Calculated properties

Within scalar-relativistic PBE0, a single gas-phase pair of neutral S and Cl atoms (ΔE = E_pair − ΣE_atom, lowest electronic state identified) (remark: not checked against measurements) is found to have an E_int at R = 0.45 Å of 904.2 eV, an E_int at R = 0.5 Å of 673.8 eV, an E_int at R = 0.6 Å of 402.9 eV, an E_int at R = 0.7 Å of 260.5 eV, an E_int at R = 0.8 Å of 175.1 eV and an E_int at R = 0.9 Å of 116.9 eV.
Within DFT-r2SCAN, Si-site-doped SiGe (F-43m) with 3.7×10²⁰ Bi atoms per cm³ (1.56% of that sublattice) (periodically doped ordered alloy, neutral impurities, r2SCAN cell parameters from before doping, excluding SOC) (remark: the same calculation in HSE06 missed its lab check) is found to have a calculated change in the gap between the host-like VBM and CBM on doping of -0.027 eV.
The reaction AsH2C(CH3)3(g) → AsHC(CH3)3* + H* (dissociative adsorption) at the two atoms of the upper terrace's last dimer (bare Si and bare Si) on otherwise H-covered Si(001)-2×1 with rebonded SB steps (4.73 nm² cell) was studied in HSE06-D3(BJ)//r2SCAN+rVV10 (remark: r2SCAN+rVV10 missed its lab check on barriers), where its Ea from the adsorbed state equals 0.54 eV, its transition-state energy relative to the separated reactants equals -0.86 eV and its activation energy for the back reaction equals 1.85 eV.
Within PW6B95-D3(BJ)//ωB97X-D3(BJ), the product complex (PC) for the ligand exchange MoO2F2(g) + Zn(C2H5)2(g) → MoO2(C2H5)F(g) + Zn(C2H5)F(g) (multiplicity = 1) (remark: not checked against measurements) is found to have an enthalpy at 298 K with respect to the infinitely separated reactants of -94.8 kJ/mol.
aqueous-phase [Sb(C2O4)(OH)2]− (seesaw, singlet, ligand bound by 2 carboxyl O; ligand, in any protonation state: oxalate) was studied in B3LYP-D4/C-PCM with 12 explicit outer waters, where its average bond distance between Sb and the carboxyl O of the ligand equals 2.253 Å, its average Sb–OH bond length equals 2.035 Å, its total number of HBs donated to the outer solvating waters equals 2 and its number of hydrogen bonds donated to the solute by outer-shell water molecules equals 7.
Within HSE06 ΔSCF on r2SCAN geometries, an O atom (neighbours In at 2.07 Å (which has 5 O), In at 2.19 Å (5 O), In at 2.29 Å (5 O), In at 2.43 Å (6 O); 3.05 Å from the defect) at an O vacancy holding one H (charge -1; as H on metal; the missing O was bonded to 4 In; nearest metals In at 1.7 Å, In at 1.9 Å, In at 2.2 Å, In at 3.1 Å and In at 3.7 Å) in amorphous In-Ga-Zn oxide (In:Ga:Zn = 10:1:1) (remark: not checked against measurements; a learned potential made the glass; it may ionize in a larger cell; metals trap two of the electrons, and in HSE06 such forms are almost never as stable as charge +1; without the cell's charged background, about 0.2 eV higher per unit of positive charge) is found to have a XPS chemical shift ΔEb of the O 1s level relative to its mean in the defect-free film of 0.13 eV.
the gas-phase ion-pair formation e⁻ + Ru(C4H6)(CO)3 → Ru(CO)3⁻ + 1,3-C4H6⁺ + e⁻ (ligand: butadiene) was studied in ωB97M-V//ωB97X-D3(BJ) (remark: not checked against measurements), where its thermodynamic threshold energy at 0 K equals 9.95 eV.
an adsorbate layer of (CH3)3CN on Mo5Si3(110) with Si termination (slab area 1.01 × 10⁻¹⁴ cm² per cell) was studied in rev-vdW-DF2 (remark: not checked against measurements; the surface itself rearranges; at best metastable in rev-vdW-DF2; a forced packing, past saturation), where its coverage-dependent average formation energy per adsorbate, θ = 6.0 nm⁻², relative to CH4, NH3 and H2 in the gas phase equals 4.13 eV.